First-principles data

We ran TASK on an O vacancy near the interface of amorphous HfO2 on amorphous InGaZn4O7 (0.2 Å into the amorphous HfO2 from interface 1) (remark: one site in one model; one charge is only metastable; the defect moves or rebonds away from this site; a lower structure may be missing; the same calculation in HSE06 missed its lab check) and found that its Fermi level above the amorphous InGaZn4O7 VBM at which charge states +2 and 0 have equal formation energy is 4.06 eV.

We ran ωB97M-V//r2SCAN+rVV10 on the ligand transfer F* + AlCl(CH3)2 → Cl* + AlF(CH3)2, which hands Cl to a top Al atom (originally bonded to 3 O and 3 F; already with 1 Cl in place of as many F) on fluorinated α-Al2O3 (0001) surface with an F coverage of 15.3 nm⁻² (in-plane supercell area: 1.37 nm2) (remark: r2SCAN+rVV10 missed its lab check on barriers; a lower path may exist; a surface atom is also pulled from its site; the product has a lower form) and found that its overall activation energy with desorption included, taken as the largest climb from any state to a later one is 2.50 eV.

When one Ne atom in phosphosilicate glass with one P to eight Si (modelled as Si32P4O74) (at one cell's bottleneck, in a ring of 10 Si, 1 P and 11 O atoms, centred 2.21 Å from the nearest atom of the undisturbed glass, closest contact Ne to O 2.41 Å, at the transition state) is calculated with r2SCAN+rVV10 (remark: the glass is a bond-switching model), the Bader atomic charge Q(Ne) is -0.03 e, the max. atomic displ. (host atoms) is 0.27 Å and the strain energy E_strain of the host glass is 0.11 eV.

We ran r2SCAN on an interstitial O2 in amorphous InGaZnO_x (In:Ga:Zn = 2:1:1) (adjacent to a void, where the 0 charge state is a spin-triplet O2 molecule with one O coordinated to In at 2.43 Å and the other to no cation, EF at the conduction band edge, with respect to gaseous O2) (remark: a learned potential made the glass; not checked against measurements, and a related check on crystals missed; without dispersion; one site in one model) and found that its formation energy in charge state 0 is 0.80 eV, its formation energy in charge state -1 is 0.19 eV and its formation energy in charge state -2 is 0.02 eV.

When O-site H in cubic scandia is calculated with r2SCAN with HSE06 band edges (remark: this method missed its lab check), the highest thermodynamically stable charge state is 1 e and the lowest stable charge state is -1 e.

We ran HSE06 on r2SCAN geometries on a Ga atom (bonded to 4 O at 1.81 to 1.91 Å) (the lower in coupling of 2 such) in amorphous In-Ga mixed oxide with a molar In-to-Ga ratio of 3:1 (quenched sample no. 2, free of defects) (remark: such values missed their lab check; a learned potential made the glass) and found that its nuclear quadrupole coupling constant C_Q of ⁷¹Ga is 14.0 MHz.

When the initial uptake of (cyclopentadienyl)trimethoxohafnium after the inhibitor bis(dimethylamino)dimethylsilane (100 Pa; a layer with a one-molecule gap in each cell wherever it stays) on adsorbate-free W(110) against non-crystalline Si3N4 with 4.3 NH2 and 4.3 NH per square nanometre (precursor pressure of 10 Pa) is calculated with transition-state theory on optB88-vdW//r2SCAN+rVV10 (no better than guessing on published processes) (remark: r2SCAN+rVV10 missed its lab check on sticking probabilities; first steps on ideal surfaces, not a film's selectivity; one patch of a glass that a learned potential made; the slab has a lower form; this approach missed its lab check on selectivity; uptake on W(110) may be too high), the log10[uptake rate on W(110) / uptake rate on Si3N4] at 150 °C is 3.2, the log10[uptake rate on W(110) / uptake rate on Si3N4] at 250 °C is 3.8 and the log10[uptake rate on W(110) / uptake rate on Si3N4] at 350 °C is 4.5.

When interstitial P in beta-Ga2O3 (C2/m) (in the lowest form on its migration path) is calculated with r2SCAN (remark: not checked against measurements), the minimum principal component of the elastic dipole tensor, charge state +3, Fermi level at the valence band maximum (positive for expansion) is 19.4 eV, the P2 (principal elastic dipole components ordered P1 ≤ P2 ≤ P3, positive = expansive), q = +3, EF = E_VBM is 22.0 eV and the largest principal value of the elastic dipole tensor in charge state +3 with the Fermi level at the VBM (positive for lattice expansion) is 36.9 eV.

We ran optB88-vdW//rev-vdW-DF2 on the reaction Co(CH3NC(CH3)NCH2)* → Co* + CH3NC(CH3)NCH2* on Co/Si-terminated CoSi(100) precovered with 6.8 SiCl per nm² (periodic surface cell of 1.17 square nanometres) (remark: the same calculation in rev-vdW-DF2 missed its lab check on clean surfaces' barriers; the layer rearranges into a higher form than its reference, and a lower one may exist; an adsorbed state may be short-lived; the layer has a lower arrangement that the search missed; the saddle has no imaginary mode on a rigid slab; the layer rearranges into a lower form than its reference) and found that its Ea,rev (from separately adsorbed products) is 0.70 eV.

When the etch step (*Si)GeBr3 + HCl(g) → *SiH + GeBr3Cl(g) (HCl breaking the last Ge-Si back bond) on Si(111), with one H on each top Si atom (1.15 nm² cell) is calculated with HSE06-D3(BJ)//r2SCAN+rVV10 (remark: its k-points omit Γ, so the gap may be too wide), the position of the slab's lowest empty electronic level after the step and loss of any gaseous product (vacuum level set to zero) is -3.42 eV.

We ran RPBE on r2SCAN+rVV10 geometries on one Re atom on free-standing monolayer h-BN with a single N vacancy (remark: not checked against measurements; leaving the opening costs more) and found that its through-sheet diffusion barrier from above, starting at the landing site is 3.79 eV and its activation energy for passing through the sheet from below, starting from the landing site is 3.78 eV.

We ran scalar-relativistic r2SCAN on a pair of neutral Be and Bi atoms in vacuum (in the lowest electronic state located) and found that its HOMO eigenvalue at an interatomic distance of 0.45 Å is -3.04 eV, its HOMO eigenvalue at an interatomic distance of 0.5 Å is -4.20 eV, its HOMO eigenvalue at an interatomic distance of 0.6 Å is -6.92 eV, its HOMO eigenvalue at an interatomic distance of 0.7 Å is -6.24 eV, its HOMO eigenvalue at an interatomic distance of 0.8 Å is -6.39 eV and its HOMO eigenvalue at an interatomic distance of 0.9 Å is -6.40 eV.

We ran rev-vdW-DF2 on *SiN(CH3)2 → *N(CH3)2 + *Si over Mo(111) (remark: this method missed its lab check) and found that its Ea from the adsorbed reactant is 0.36 eV.

We ran r2SCAN+rVV10 on (ethylcyclopentadienyl)(pyrrolyl)ruthenium adsorbed on OH-terminated amorphous HfO2 (6.7 OH nm⁻²) (1.19 nm² periodic slab model) (remark: one patch of a glass that a learned potential made) and found that its adsorption-induced change in cell dipole moment, positive with the positive end outward is 0.34 e Å, its ΔE_ZPE of adsorption is 0.05 eV and its adsorption entropy ΔS_ads at 250 °C and 1 bar, harmonic approximation is -206 J/(mol K).

When the transition state of the gas-phase abstraction Co(tmeda)Cl2 + CH3 → Co(tmeda)Cl + CH3Cl (triplet path; tmeda: tetramethylethylenediamine) is calculated with ωB97X-D3(BJ), the absolute value of the imaginary frequency is 590 1/cm, the Co···C separation in the additional bonding contact between the reactants is 2.06 Å, the MBO(Co–C) for the additional bond between reactants 1 and 2 is 0.51, the Co···H separation in the additional bonding contact between the reactants is 1.79 Å, the MBO(Co–H) for the additional bond between reactants 1 and 2 is 0.19 and the Hirshfeld charge of the first reactant fragment is -0.14 e.

We ran r2SCAN-D4//ωB97X-D3(BJ) on the SiOBr + Br⁻ channel of DEA to gaseous SiOBr2 (remark: not checked against measurements) and found that its thermochemical onset at 0 K is 0.18 eV.

When the reaction Zn-O + HF → Zn-F + H-O of one molecule with one Zn-O bond in amorphous-phase InGaZnO4 (mean value for 3 representative bonds) is calculated with rev-vdW-DF2 on r2SCAN+rVV10 geometries (remark: the same calculation in r2SCAN+rVV10 missed its lab check on reaction energies; a learned potential made the glass; the search is unsure in glasses with a metal; many such bonds gave no path; at some sites the attacked bond doesn't fully break; at some sites it includes a lasting rearrangement of the glass), the overall reaction energy from the free gas molecule and guest-free glass to the product (negative if downhill) is 0.12 eV.

We ran r2SCAN on an O atom (bonded to 1 In, 2 Ga and 1 Zn; 3.07 Å from the defect) at an O vacancy holding one H (charge +1; as H on metal; the missing O was bonded to 2 In and 2 Ga; nearest metals Ga at 1.8 Å, Ga at 2.1 Å, In at 2.5 Å, In at 2.5 Å and Zn at 3.2 Å) in amorphous In-Ga-Zn oxide (In:Ga:Zn = 4:2:3) (remark: such values missed their lab check; a learned potential made the glass) and found that its C_Q (e²qQ/h) of ¹⁷O is -3.24 MHz and its EFG asymmetry parameter η is 0.78.

We ran r2SCAN on Ta4AlC3 (P63/mmc) (r2SCAN structure) and found that its mean Fermi velocity vF is 4.43 ×10⁵ m/s.

We ran DD-PBE0 on HSE06 geometries on a vacancy of O in HfSiO4 (I41/amd) (charge -1, spin 1/2, about Cs symmetry, nucleus: Si with 4 O at 1.59 to 1.64 Å, 3.16 Å from the atom with the most spin) (remark: this charge is never the stable one; the isotropic part lacks core polarization) and found that its ²⁹Si isotropic hyperfine coupling constant is -25.6 MHz and its A_dip(²⁹Si) (A∥ = A_iso + 2A_dip) is -1.82 MHz.

When the reaction O-[C4H12NSi]* + Ru(acac)3 → O-Ru(acac)2* + [C4H12NSi]acac (Ru(acac)3 = tris(acetylacetonato)ruthenium) at a full inhibitor layer of bis(dimethylamino)dimethylsilane (bound by SiMe2(NMe2)2 + H* → SiC4H12N* + C2H7N; 2.1 per nm²) on OH-terminated amorphous SiO2 (4.1 OH nm⁻²) (1.45 nm² periodic slab model) is calculated with r2SCAN+rVV10 (remark: not checked against measurements; a higher saddle may lie on the way; crowded by its periodic images; one patch of a glass that a learned potential made; the slab has a lower form), the activation barrier relative to the adsorbed state is 3.56 eV.

We ran r2SCAN+rVV10 on a C atom (bonded to 3 H and Al) of intact adsorbed AlMe2Cl on bare C54-TiSi2(001) (coverage 0.64 per nm²) (remark: the thin slab distorts; the surface is metastable, as it has a lower form; at best metastable, as a reacted form is lower) and found that its length of the C–H bond is 1.09 Å, its length of the C–Al bond is 1.96 Å and its z − z(top heavy atom of the adsorbate-free surface) is 3.6 Å.

When Fe on Co's site in fluorite-type CoSi2 (Fm-3m) is calculated with RPBE (remark: not checked against measurements), the isotropic elastic dipole (positive for lattice expansion) is 0.7 eV.

We ran transition-state theory on RPBE with r2SCAN+rVV10's prefactor on a single Ir adatom on Ir(111) with Mo in a quarter of its top layer (remark: not checked against measurements; the added element's arrangement is assumed) and found that its Γ_hop per path in the easiest direction at 25 °C is 0.029 s⁻¹, its Γ_hop per path in the easiest direction at 100 °C is 19 s⁻¹, its Γ_hop per path in the easiest direction at 250 °C is 29000 s⁻¹ and its Γ_hop per path in the easiest direction at 400 °C is 1.7e+06 s⁻¹.